{"compound": "gas-phase dissociative ionization e⁻ + SiH2(NEt2)2 → SiH(NEt2)2⁺ + H + 2 e⁻", "method": "B2GP-PLYP-D3(BJ)//ωB97X-D3(BJ)", "remark": "not checked against measurements", "reaction threshold energy from thermochemistry at 0 K [eV]": 8.95}
{"compound": "gaseous RuEt(CO)", "system": "name: carbonyl(ethyl)ruthenium", "method": "r2SCAN-D4//ωB97X-D3(BJ)", "remark": "not checked against measurements; a ground state's spin is unsure", "adiabatic ionisation energy to the rearranged cation [eV]": 6.94, "AEA [eV]": 0.94, "vertical photodetachment energy of the anion [eV]": 0.93}
{"compound": "gaseous AlH2(hmds)", "system": "name: (bis(trimethylsilyl)amido)dihydridoaluminium", "method": "ωB97X-D3(BJ)", "Al partial atomic charge (Hirshfeld) [e]": 0.51, "q_Hirshfeld of each terminal H on the central Al [e]": -0.16, "Hirshfeld charge on the bis(trimethylsilyl)amido ligand [e]": -0.18}
{"compound": "a single Co adatom at an A step (with a square microfacet) of Ni(111)", "method": "r2SCAN+rVV10", "adatom energy at the step bottom relative to the terrace [eV]": -0.987}
{"compound": "initially bare β-Si3N4(10-10), after adsorbing 4.5 HF per nm²", "system": "removal of one surface atom as NH3(g), 1.32 nm² cell", "method": "RPBE//r2SCAN+rVV10", "remark": "not checked against measurements; a rebuilt layer, which a real surface needn't reach; an upper bound", "lowest removal energy found among the sites, with any ligands supplied by the surface [eV]": 5.61}
{"compound": "interstitial O in non-crystalline In-Ga oxide of metal ratio In:Ga = 1:5", "system": "where at net charge 0 the defect is a peroxide dumbbell, its two O ends bound to Ga at 1.97/2.01 Å and 1.92/2.02 Å respectively", "method": "r2SCAN meta-GGA", "remark": "a learned potential made the glass; not checked against measurements, and a related check on crystals missed; the RPA puts such levels lower in energy; one site in one model", "charge-state transition level (-2/0) under the CBM [eV]": 1.07}
{"compound": "a-In–Ga–Zn–O with cation ratio In:Ga:Zn = 2:3:1", "system": "In atom (neighbours O at 2.10, 2.11, 2.14, 2.16, 2.31 and 2.37 Å; nearest metal In at 2.99 Å; 4.02 Å from the defect) at an O vacancy holding one H (charge 0; as H on metal; the missing O was bonded to 2 In, 1 Ga and 1 Zn; nearest metals In at 1.9 Å, In at 2.0 Å, In at 2.6 Å, In at 2.8 Å and Ga at 3.4 Å)", "method": "LAK on r2SCAN geometries", "remark": "not checked against measurements; a learned potential made the glass; the isotropic part lacks core polarization; this form is never the stable one in HSE06", "¹¹⁵In Fermi contact hyperfine coupling [MHz]": 56.7, "weakest principal hyperfine coupling to the indium-115 nucleus [MHz]": 55.8, "¹¹⁵In A-tensor principal value (middle by absolute value) [MHz]": 56.5, "¹¹⁵In A-tensor principal value (largest by absolute value) [MHz]": 57.7}
{"compound": "tetragonal (P42/nmc) ZrO2 with La on 6.25% of the cation sites and compensating vacancies on 1.56% of the O sites", "system": "clamped to the polar phase's (111) plane at -3% biaxial strain, in its own lowest orientation, one quasi-random Zr30La2O63 cell", "method": "r2SCAN meta-GGA", "remark": "not checked against measurements; the tetragonal cell is distorted, and is tetragonal only on average", "smallest of the three pseudocubic lattice parameters [Å]": 5.163, "pseudocubic lattice parameter bpc, with apc ≤ bpc ≤ cpc [Å]": 5.169, "longest pseudocubic lattice parameter [Å]": 5.380}
{"compound": "monoclinic HfO2(010) between W(110) electrodes", "system": "O atom (bonded to 3 W at 2.05 to 2.19 Å and 1 Hf at 2.06 Å; 1.3 Å outside the electrode's outer plane) in a stack", "method": "LAK ΔSCF on r2SCAN geometries", "remark": "atoms' shifts narrowly missed their lab check; one small model of the interface; the oxide's binding energies are probably too high", "O 1s binding energy relative to the Fermi level, calibrated to one measured line [eV]": 531.12}
{"compound": "Si(110), with one F on each top Si atom", "system": "etch step (*Si)(*SiF)SiF2 + HF(g) → (*SiF)SiF3 + *SiH (HF breaking the Si-Si back bond; once the site has reacted with 1 F2), 1.25 nm² cell", "method": "RPBE//r2SCAN+rVV10", "remark": "r2SCAN+rVV10 missed its lab check on barriers", "ΔE‡ relative to the adsorbed reactants [eV]": 1.40, "E(TS) − E(separated reactants) [eV]": 1.43, "reverse barrier [eV]": 3.38}
{"compound": "deprotonation of [Ru(C3H4N2)(H2O)5]²⁺ in water to give [Ru(C3H4N2)(OH)(H2O)4]⁺ and H⁺", "system": "ligand, in any protonation state: pyrazole", "method": "r2SCAN-D4/SMD//B3LYP-D4 with no outer waters and a literature proton hydration energy", "remark": "the same calculation in ωB97M-V/SMD missed its lab check; the method's mean absolute error on like measurements is 4.0 log units", "ionisation constant pKa at 25 °C": 8.6}
{"compound": "wurtzite zinc oxide", "space_group": "#186", "system": "point defect Se_O, charge-neutral", "method": "r2SCAN + T-matrix", "remark": "not checked against measurements", "phonon frequency at the scattering resonance [THz]": 2.1}
{"compound": "Y-O bond breaking by HF2⁻(aq) in Y2O3 modeled as an Y(OH)F(H2O)-OY(OH)2(H2O) cluster", "system": "pathway with the entering group first bound to the metal, at 1 M etchant with 3 more explicit waters", "method": "ωB97M-V/C-PCM//B3LYP-D4", "remark": "this method missed its lab check; includes the metal's uptake of water; the metal may hold too few waters; forms with a further bridge, which can be much lower, were left out", "G_rel of the reactant complex (RC) at 25 °C, with the infinitely separated reactants set to zero [kJ mol⁻¹]": -137.3, "Gibbs energy of activation Δ‡G for TS1 measured from the isolated reactants (formation of the Y-F bond, 25 °C) [kJ mol⁻¹]": -117.5, "ΔG of the first intermediate (bond unbroken, new non-aqua ligand on the metal) vs. separated reactants at 25 °C [kJ mol⁻¹]": -172.5, "Gibbs free energy change ΔG on going from the separated reactants to the second TS (Y–F bond formation) at 25 °C [kJ mol⁻¹]": -126.1, "ΔG of the second intermediate vs. separated reactants (bond intact, new ligand other than H2O on the metal, 25 °C) [kJ mol⁻¹]": -194.0, "Gibbs free energy change from the separated reactants to the product complex at 25 °C [kJ mol⁻¹]": -124.0}
{"compound": "CH3NCH/γ-TiAl(110) (Al-terminated)", "method": "rev-vdW-DF2", "net QTAIM charge on the adsorbate [e]": -1.95, "change in work function due to adsorption of one adsorbate per 1.37 nm² [eV]": -0.31, "highest harmonic wavenumber of the adsorbate [cm⁻¹]": 2964}
{"compound": "gaseous Ru(PF3)2", "system": "name: bis(trifluorophosphine)ruthenium", "method": "PBE0-D3(BJ)//ωB97X-D3(BJ)", "remark": "not checked against measurements", "vertical photodetachment energy of the anion [eV]": 2.65}
{"compound": "one V atom on free-standing graphene with a six-atom hole (one ring) whose 6 rim atoms are replaced by N", "method": "rev-vdW-DF2 on r2SCAN+rVV10 geometries", "remark": "the same calculation in r2SCAN+rVV10 missed its lab check", "−ΔE_ads at the most stable site, relative to the free atom [eV]": 6.04, "ΔE_min (ref. adatom on pristine sheet) [eV]": -4.77}